crystal	space group	system	functional	remark	result
MnPt₄Ni₅	P4/m	-	PBEsol+DMFT	-	max. long-lived d moment (PM state) 3.640 Bohr magnetons; maximum instantaneous local moment of a d shell 3.786 Bohr magnetons
CrCo₈	I4/mmm	+1.6% strain applied along the [100] axis	PBEsol+DMFT	-	max. long-lived d moment (PM state) 0.495 Bohr magnetons; maximum instantaneous local moment of a d shell 2.119 Bohr magnetons; m*/m_band 1.846
FeCoNi₅	R3m	-	PBEsol+DMFT	-	max. long-lived d moment (PM state) 1.983 Bohr magnetons; maximum instantaneous local moment of a d shell 2.470 Bohr magnetons
RhCo₇	Fm3̄m	+4.5% biaxial strain parallel to (001)	PBEsol+DMFT	-	max. long-lived d moment (PM state) 1.017 Bohr magnetons; maximum instantaneous local moment of a d shell 1.692 Bohr magnetons; m*/m_band 2.538
C₆H₈Cl₆Cu₂N₄	P1̄	-1.6% biaxial strain parallel to (001)	PBEsol+DMFT	not the ground state	max. long-lived d moment (PM state) 0.049 Bohr magnetons; maximum instantaneous local moment of a d shell 0.316 Bohr magnetons; m*/m_band 1.006
VAu₂	Cmcm	+3.6% biaxial strain parallel to (010)	PBEsol+DMFT	-	max. long-lived d moment (PM state) 2.544 Bohr magnetons; maximum instantaneous local moment of a d shell 2.930 Bohr magnetons
PdO2F5	P1	-2.4% uniaxial strain along [001]	PBEsol+DMFT	-	max. long-lived d moment (PM state) 0.033 Bohr magnetons; maximum instantaneous local moment of a d shell 1.023 Bohr magnetons; m*/m_band 1.006
Y₂MnS₄	Fd3̄m	+3% strain applied along the [001] axis	PBEsol+DMFT	-	max. long-lived d moment (PM state) 4.754 Bohr magnetons; maximum instantaneous local moment of a d shell 4.780 Bohr magnetons
Co4PtAl5	P4/mmm	-	PBEsol+DMFT	-	max. long-lived d moment (PM state) 0.145 Bohr magnetons; maximum instantaneous local moment of a d shell 1.318 Bohr magnetons; m*/m_band 1.327
PtNi₇	Cmmm	+2.4% biaxial strain parallel to (001)	PBEsol+DMFT	-	max. long-lived d moment (PM state) 0.348 Bohr magnetons; maximum instantaneous local moment of a d shell 1.048 Bohr magnetons; m*/m_band 2.192
AgCuCl6	R-3	-	PBEsol+DMFT	-	max. long-lived d moment (PM state) 0.004 Bohr magnetons; maximum instantaneous local moment of a d shell 0.293 Bohr magnetons
RhRu₇	Fm3̄m	-	PBEsol+DMFT	-	max. long-lived d moment (PM state) 0.117 Bohr magnetons; maximum instantaneous local moment of a d shell 1.604 Bohr magnetons; m*/m_band 1.222